DFT results

Crystal	Space group	Functional	Result
Pu₂VCl₈	C2/m	r²SCAN+U+rVV10	avg. Bader vol. (Pu) 19.4 Å³; avg. Bader vol. (V) 11.7 Å³; avg. Bader vol. (Cl) 28.0 Å³
Ga₄Al₅	Cmmm	r²SCAN	avg. Bader vol. (Ga) 19.6 Å³; avg. Bader vol. (Al) 14.8 Å³
Hf₂VNi₂Pd₂As₄	Pm	r²SCAN	avg. Bader vol. (Hf) 13.3 Å³; avg. Bader vol. (V) 11.2 Å³; avg. Bader vol. (Ni) 12.4 Å³; avg. Bader vol. (Pd) 18.1 Å³; avg. Bader vol. (As) 20.1 Å³
Fe₅Ni₄Cu	P1̄	r²SCAN	avg. Bader vol. (Fe) 11.0 Å³; avg. Bader vol. (Ni) 11.8 Å³; avg. Bader vol. (Cu) 11.3 Å³